{"compound": "Hf2Ir", "space_group": "Fd-3m", "method": "r2SCAN meta-GGA", "hyperbolic bandwidth [eV]": 0.00, "chroma": 5, "L*": 76, "a*": 5, "CIE b*": 0.0, "minimum ħω_p over polarizations [eV]": 1.91}
{"compound": "HgAl2O4", "space_group": "Fd-3m", "method": "r2SCAN meta-GGA", "net magnetization [μ_B/atom]": 0.00}
{"compound": "ScMnRh2", "space_group": "P4/mmm", "system": "(101) surface", "method": "r2SCAN meta-GGA", "specific surface energy [J m⁻²]": 2.00}
{"compound": "antimony telluroiodide (SbTeI)", "space_group": "C2/m", "method": "r²SCAN+rVV10", "ρ [g/cm3]": 5.83, "ΔE vs. competing phases [meV atom⁻¹]": -27, "cohesion energy [eV/atom]": 2.51, "lab value": "SbTeI (orthorhombic): density 5.96 g/cm³ (X-ray density)"}